Computed values

| compound | symmetry | case | functional | lattice constant a [angstrom] | unit-cell parameter c [angstrom] | mean dopant-site bond length (CN = 4) [angstrom] | volumetric strain based on volume per atom [%] |
|---|---|---|---|---|---|---|---|
| Cd4ZnS4Te | I-4m2 | Se substituting for S (next to 4 Cd), 1 in 12 | r2SCAN meta-GGA | 4.194 | 29.64 | 2.648 | 0.859 |